DFT results

r²SCAN run on M-LiO8Ta3 finished: S_vib at 298 K = 226 J/(mol K), S_vib at 1000 K = 547 J/(mol K)
HSE06 run on orthorhombic F5Pu2 (space group Ibam) finished: computed E_g = 0.20 eV
r²SCAN run on monoclinic BrCGd (space group C2/m) finished: Weiss constant θ = -13 K [experiment: Curie-Weiss temperature -37 K (magnetic susceptibility)]
r²SCAN+rVV10 with HSE06 band edges run on rhombohedral Te (tellurium) (space group R-3), arsenic substitutional (As_Te), in the growth that favours it most (remark: further charges may be stable) finished: formation energy in the -1 charge state with the Fermi level at the valence band maximum = 0.74 eV